Simulation summary

crystal; space group; theory; result; experimental value
hexagonal CTa2; P63mc, no. 186; DFT-r2SCAN; "density 14.95 g cm⁻³; energy above the lowest-energy combination of other phases 43 meV/atom; cohesion energy 8.50 eV/atom; DOS(EF) 0.25 per eV per atom"; "CTa2 (P-3m1): density = 15.2 g/cm³; CTa2 (hexagonal): cohesive energy = 8.58 eV per atom (atomization energy from thermochemical data at 298 K)"
tetragonal STa4; P4/nmm, no. 129; optB88-vdW; average volume per atom 17.7 Å3/atom; -